Simulation summary

[DFT (r2SCAN)] SrAuSi (strontium gold silicide) (P-6m2, hexagonal): nearest-neighbour bond length d(Au–Si) = 2.47 Å, nearest-neighbour bond length d(Sr–Si) = 3.39 Å
[DFT (r2SCAN)] La5CuAg4 (P4/mmm): nearest-neighbour bond length d(La–Cu) = 3.18 Å, nearest-neighbour bond length d(La–Ag) = 3.29 Å
[DFT (r2SCAN)] intermetallic Zr8Co2Pt (C2/m, monoclinic): nearest-neighbour bond length d(Zr–Co) = 2.38 Å, nearest-neighbour bond length d(Zr–Pt) = 2.79 Å
[r²SCAN+rVV10] Rb3MgNp3S8 (rubidium magnesium neptunium sulfide) (C2/m, monoclinic): nearest-neighbour bond length d(Mg–S) = 2.70 Å, nearest-neighbour bond length d(Np–S) = 2.70 Å, nearest-neighbour bond length d(Rb–S) = 3.30 Å
[DFT (r2SCAN)] SmNi2P2 (samarium nickel phosphide) (I4/mmm, tetragonal): nearest-neighbour bond length d(Ni–P) = 2.27 Å, nearest-neighbour bond length d(Sm–P) = 3.01 Å
[r²SCAN+rVV10] ZrH2I6 (C2/c, monoclinic): nearest-neighbour bond length d(H–I) = 1.64 Å, nearest-neighbour bond length d(Zr–I) = 2.72 Å
[DFT (r2SCAN)] La11Mn4Ge6 (C2/m): nearest-neighbour bond length d(Mn–Ge) = 2.61 Å, dNN(Mn–Mn) = 2.61 Å, nearest-neighbour bond length d(La–Mn) = 3.08 Å, nearest-neighbour bond length d(La–Ge) = 3.15 Å
[DFT (r2SCAN)] Mg2VO3(PO4) (Cm): nearest-neighbour bond length d(P–O) = 1.53 Å, nearest-neighbour bond length d(V–O) = 1.69 Å, nearest-neighbour bond length d(Mg–O) = 2.01 Å